Computed values

Pb2TeBr2 [R-3m]
functional: r²SCAN+rVV10
volumetric mass density: 6.696 g/cc
mean nearest-neighbour distance: 3.089 Å
lattice constant a: 4.502 Å
length of lattice vector c: 29.74 Å
avg. NN distance at the Br site (3 neighbors): 3.050 Å